Formula & Symmetry & System & Functional & Result \\
\hline
Ta2Co & I4/mcm & Nb at the Ta position, 1 of 16 replaced & PBEsol & density of electronic states g(E) within roughly 0.4 eV on either side of the Fermi level 0.917 states/eV per atom \\
VNbO4 & P-6m2 & neutral Nb monovacancy, 24-atom supercell & LDA & density of electronic states g(E) within roughly 0.4 eV on either side of the Fermi level 0.521 states/eV per atom; electron spin polarization in an energy window around EF -7.88 %; net magnetic moment of the simulation cell (spin only) 2.184 μ_B; maximum site-projected spin moment 0.544 μ_B \\